crystal	case	functional	result
HCHO on Ru(0001) precovered with 1.3 ethylbenzene molecules per nm²	1.59 nm² cell, PhEt: ethylbenzene	rev-vdW-DF2	shortest adsorbate-to-substrate C–Ru bond distance 2.27 Å; shortest adsorbate-to-substrate O–Ru bond distance 2.06 Å; adsorbate C–H bond length 1.15 Å; adsorbate C–O bond length 1.34 Å
cyclo[CCHCHCHCHCH] adsorbed on Al/Ru-terminated RuAl(110)	-	rev-vdW-DF2	shortest adsorbate-to-substrate C–Ru bond distance 2.11 Å; shortest adsorbate-to-substrate C–Al bond distance 2.14 Å; shortest adsorbate-to-substrate H–Ru bond distance 1.98 Å; maximum C-C bond length within the adsorbate 1.49 Å; adsorbate C–H bond length 1.14 Å